Calculated properties

transition-state theory on r2SCAN+rVV10 predicts that the reaction HfCp(NMe2)3 → C11H22HfN3* + H* (by C-H scission; HfCp(NMe2)3 = (cyclopentadienyl)tris(dimethylamido)hafnium) at a full inhibitor layer of trimethylamine (bound by NMe3 → C3H8N* + ½ H2; 3.2 per nm²) on bare (0001) face of ruthenium (in-plane cell area 1.57 nm², pressure of the gas 10 Pa) (remark: not checked against measurements; an unconfirmed saddle; the inhibitors move aside, over an unknown barrier; with estimated vibrations) has an Arrhenius activation energy referenced to the adsorbed state at 250 °C of 1.23 eV, a log10 of the prefactor of the reaction from the adsorbed state in s⁻¹ at 250 °C of 8.4, a log k (base 10, k in s⁻¹) for the surface reaction from the adsorbed state at 250 °C of -3.4, a lg(k_rev/s⁻¹), T = 250 °C of 8.5 and a log10 of the reactive sticking coefficient at 250 °C of -15.2.

transition-state theory on optB88-vdW//r2SCAN+rVV10 gives the reaction Ru(EtCp)2 → C14H17Ru* + H* (by C-H scission; Ru(EtCp)2 = bis(ethylcyclopentadienyl)ruthenium) at a full inhibitor layer of butanethiol (bound by BuSH → C4H9* + S* + ½ H2; 2.7 per nm²) on bare (110) face of tungsten (in-plane cell area 1.48 nm², pressure of the gas 10 Pa) (remark: not checked against measurements; an unconfirmed saddle; the inhibitors move aside, over an unknown barrier; with estimated vibrations) an Arrhenius activation energy referenced to the adsorbed state at 250 °C of 1.20 eV, a log k (base 10, k in s⁻¹) for the surface reaction from the adsorbed state at 250 °C of 1.0, a lg(k_rev/s⁻¹), T = 250 °C of 5.4 and a log10 of the reactive sticking coefficient at 250 °C of -7.5.

transition-state theory on HSE06-D3(BJ)//r2SCAN+rVV10 predicts that the reaction [C6H4N3]* + Mo(CO)6 → [C6H4N3]Mo(CO)5* + CO at a full inhibitor layer of benzotriazole (bound by benzotriazole + OH* → C6H4N3* + H2O; 3.6 per nm²), less one molecule per cell, on amorphous Al2O3 with 7.2 OH per 100 Å² of surface (in-plane cell area 1.11 nm², pressure of the gas 10 Pa) (remark: not checked against measurements; an unconfirmed saddle; one patch of a glass that a learned potential made; the slab has a lower form; with estimated vibrations) has an Arrhenius activation energy referenced to the adsorbed state at 250 °C of 1.45 eV, a log k (base 10, k in s⁻¹) for the surface reaction from the adsorbed state at 250 °C of -1.6, a lg(k_rev/s⁻¹), T = 250 °C of 4.0 and a log10 of the reactive sticking coefficient at 250 °C of -12.2.

transition-state theory on optB88-vdW//r2SCAN+rVV10 predicts that the reaction O-H* + HfCp2Cl2 → O-Hf(C5H5)2Cl* + HCl (HfCp2Cl2 = dichlorobis(cyclopentadienyl)hafnium) on TiN(111), with a full layer of O in the places of the next N, and H on one O in three (0.93 nm² cell, gas at 10 Pa) (remark: r2SCAN+rVV10 missed its lab check on sticking probabilities; a lower path may exist) has an Arrhenius activation energy referenced to the adsorbed state at 250 °C of 1.37 eV, a log k (base 10, k in s⁻¹) for the surface reaction from the adsorbed state at 250 °C of -1.8, a lg(k_rev/s⁻¹), T = 250 °C of 8.0 and a log10 of the reactive sticking coefficient at 250 °C of -9.5.

transition-state theory on HSE06-D3(BJ)//r2SCAN+rVV10 gives the reaction O-H* + RuCp2 → O-Ru(C5H5)* + CpH (RuCp2 = bis(cyclopentadienyl)ruthenium) on amorphous HfO2 with 6.7 OH per 100 Å² of surface (in-plane cell area 1.19 nm², pressure of the gas 10 Pa) (remark: r2SCAN+rVV10 missed its lab check on sticking probabilities; one patch of a glass that a learned potential made) an Arrhenius activation energy referenced to the adsorbed state at 250 °C of 2.37 eV, a log k (base 10, k in s⁻¹) for the surface reaction from the adsorbed state at 250 °C of -11.1, a lg(k_rev/s⁻¹), T = 250 °C of 6.9 and a log10 of the reactive sticking coefficient at 250 °C of -16.5.

transition-state theory on optB88-vdW//r2SCAN+rVV10 predicts that the reaction Ru(dmbd)(CO)3 → Ru(dmbd)(CO)2* + CO (Ru(dmbd)(CO)3 = tricarbonyl(2,3-dimethylbutadiene)ruthenium) at a full inhibitor layer of acetic acid (bound by AcOH + NH2* → C2H3O2* + NH3; 4.3 per nm²), less one molecule per cell, on a-Si3N4 with an areal density of 4.3 per nm² for NH2 and 4.3 per nm² for NH (in-plane cell area 1.16 nm², pressure of the gas 10 Pa) (remark: not checked against measurements; an unconfirmed saddle; its edge-sharing tetrahedra may be unusually reactive; one patch of a glass that a learned potential made; the slab has a lower form; with estimated vibrations) has an Arrhenius activation energy referenced to the adsorbed state at 250 °C of 1.89 eV, a log k (base 10, k in s⁻¹) for the surface reaction from the adsorbed state at 250 °C of -4.1, a lg(k_rev/s⁻¹), T = 250 °C of 6.0 and a log10 of the reactive sticking coefficient at 250 °C of -14.4.

transition-state theory on HSE06-D3(BJ)//r2SCAN+rVV10 gives the reaction [CO2]H* + RuO4 → [CO2]ORuO2(OH)* at a full inhibitor layer of HCOOH (bound by HCOOH + OH* → CHO2* + H2O; 4.1 per nm²) on amorphous SiO2 with 4.1 OH per 100 Å² of surface (in-plane cell area 1.45 nm², pressure of the gas 10 Pa) (remark: not checked against measurements; an unconfirmed saddle; one patch of a glass that a learned potential made; the slab has a lower form; with estimated vibrations) an Arrhenius activation energy referenced to the adsorbed state at 250 °C of 0.81 eV, a log k (base 10, k in s⁻¹) for the surface reaction from the adsorbed state at 250 °C of 3.3, a lg(k_rev/s⁻¹), T = 250 °C of -19.7 and a log10 of the reactive sticking coefficient at 250 °C of -6.5.

transition-state theory on optB88-vdW//r2SCAN+rVV10 gives the reaction CH3S* + H2 → MeSH + H* at a full inhibitor layer of methanethiol (bound by MeSH → CH3S* + ½ H2; 7.8 per nm²) on bare (110) face of molybdenum (in-plane cell area 1.54 nm², pressure of the gas 10 Pa) (remark: r2SCAN+rVV10 missed its lab check on layers' densities and losses) an Arrhenius activation energy referenced to the adsorbed state at 250 °C of 1.05 eV, a log k (base 10, k in s⁻¹) for the surface reaction from the adsorbed state at 250 °C of -1.5, a lg(k_rev/s⁻¹), T = 250 °C of 11.0 and a log10 of the reactive sticking coefficient at 250 °C of -13.2.

transition-state theory on rev-vdW-DF2//r2SCAN+rVV10 predicts that the reaction O-H* + HfCp2Me2 → O-Hf(C5H5)2Me* + CH4 (HfCp2Me2 = bis(cyclopentadienyl)dimethylhafnium) on W native oxide, modeled as a-WO3 with 4.1 OH/nm² (in-plane cell area 1.46 nm², pressure of the gas 10 Pa) (remark: this method missed its lab check on sticking probabilities; a lower path may exist; one patch of a glass that a learned potential made) has an Arrhenius activation energy referenced to the adsorbed state at 250 °C of 0.05 eV, a log k (base 10, k in s⁻¹) for the surface reaction from the adsorbed state at 250 °C of 11.5, a lg(k_rev/s⁻¹), T = 250 °C of -10.1 and a log10 of the reactive sticking coefficient at 250 °C of -0.1.

transition-state theory on r2SCAN+rVV10 gives the reaction Ru(EtCp)2 → C14H17Ru* + H* (by C-H scission; Ru(EtCp)2 = bis(ethylcyclopentadienyl)ruthenium) at a full inhibitor layer of 3-hexyne (bound by hexyne → C6H9* + ½ H2; 2.7 per nm²) on bare Cu(111) (1.48 nm² cell, gas at 10 Pa) (remark: not checked against measurements; an unconfirmed saddle; the inhibitors move aside, over an unknown barrier; with estimated vibrations) an Arrhenius activation energy referenced to the adsorbed state at 250 °C of 1.59 eV, a log10 of the prefactor of the reaction from the adsorbed state in s⁻¹ at 250 °C of 13.9, a log k (base 10, k in s⁻¹) for the surface reaction from the adsorbed state at 250 °C of -1.4, a lg(k_rev/s⁻¹), T = 250 °C of 5.9 and a log10 of the reactive sticking coefficient at 250 °C of -14.3.

transition-state theory on HSE06-D3(BJ)//r2SCAN+rVV10 predicts that the reaction Ru(EtCp)2 → C14H17Ru* + H* (by C-H scission, and then H2O leaves to the gas; Ru(EtCp)2 = bis(ethylcyclopentadienyl)ruthenium) at a full inhibitor layer of aniline (bound by aniline + OH* → C6H6N* + H2O; 3.6 per nm²), less one molecule per cell, on native cobalt oxide, modelled as wurtzite CoO(0001) with 5.7 bridging OH/nm² (in-plane cell area 1.40 nm², pressure of the gas 10 Pa) (remark: not checked against measurements; an unconfirmed saddle; the reference layer relaxed to a lower form; with estimated vibrations) has an Arrhenius activation energy referenced to the adsorbed state at 250 °C of 1.86 eV, a log k (base 10, k in s⁻¹) for the surface reaction from the adsorbed state at 250 °C of -5.5 and a log10 of the reactive sticking coefficient at 250 °C of -18.3.

transition-state theory on HSE06-D3(BJ)//r2SCAN+rVV10 gives the reaction O-H* + Hf(NMe2)4 → O-Hf(NMe2)3* + HNMe2 (Hf(NMe2)4 = tetrakis(dimethylamido)hafnium) at a full inhibitor layer of trimethoxy(propyl)silane (bound by Si(nPr)(OMe)3 + H* → SiC5H13O2* + CH4O; 2.0 per nm²), less one molecule per cell, on amorphous TiO2 with 4.1 OH per nm² (1.46 nm² cell, gas at 10 Pa) (remark: not checked against measurements; from a constrained structure, not a true saddle; one patch of a glass that a learned potential made; with estimated vibrations) an Arrhenius activation energy referenced to the adsorbed state at 250 °C of 0.14 eV, a log k (base 10, k in s⁻¹) for the surface reaction from the adsorbed state at 250 °C of 7.9, a lg(k_rev/s⁻¹), T = 250 °C of 1.6 and a log10 of the reactive sticking coefficient at 250 °C of -1.8.

transition-state theory on HSE06-D3(BJ)//r2SCAN+rVV10 predicts that the reaction Ru(EtCp)2 → C14H17Ru* + H* (by C-H scission, and then H2O leaves to the gas; Ru(EtCp)2 = bis(ethylcyclopentadienyl)ruthenium) at a full inhibitor layer of ethanol (bound by EtOH + OH* → C2H5O* + H2O; 5.6 per nm²), less one molecule per cell, on Cu2O(100) model of the Cu native oxide, with 5.6 bridging OH sites per nm² (in-plane cell area 1.43 nm², pressure of the gas 10 Pa) (remark: not checked against measurements; from a constrained structure, not a true saddle; the highest top is that of the by-product's leaving; with estimated vibrations) has an Arrhenius activation energy referenced to the adsorbed state at 250 °C of 1.95 eV, a log k (base 10, k in s⁻¹) for the surface reaction from the adsorbed state at 250 °C of -4.8 and a log10 of the reactive sticking coefficient at 250 °C of -16.6.

transition-state theory on r2SCAN+rVV10 gives the reaction Si-H* + MoOF4 → Si-F* + MoHOF3 on H-passivated Si(100)-2×1 with each dimer atom bonded to one H (in-plane cell area 1.18 nm², pressure of the gas 10 Pa) (remark: this method missed its lab check on sticking probabilities; an electron probably moves on adsorption) an Arrhenius activation energy referenced to the adsorbed state at 250 °C of 0.89 eV, a log10 of the prefactor of the reaction from the adsorbed state in s⁻¹ at 250 °C of 12.6 and a log k (base 10, k in s⁻¹) for the surface reaction from the adsorbed state at 250 °C of 4.0.